Calculated properties

According to HSE06, Ga on As's site near the interface of Al2O3 on As-terminated GaAs(001) (3.4 Å into the GaAs from interface 2, the lower As-terminated (001) face of GaAs against Al2O3, at a site bonded to 4 Ga) (remark: one site in one model; not converged with the cell's size; this method missed its lab check) has a transition level above valence band of GaAs (0/-1) of 0.51 eV, a transition level below conduction band of GaAs (0/-1) of 0.74 eV, a transition level above valence band of amorphous Al2O3 (0/-1) of 4.17 eV and a transition level below conduction band of amorphous Al2O3 (0/-1) of 1.27 eV.